Formula & Symmetry & System & Theory & Result & expt. \\
\hline
AlSb & F-43m & (110) surface, 10.9 Å film & PBEsol+D3 & ionization potential 4.85 eV & ionisation energy 5.15 eV (single crystal, (110) face, photoelectric threshold) \\
In2PAs & Pmn21 & - & WC & theoretical band gap 0.00 eV & - \\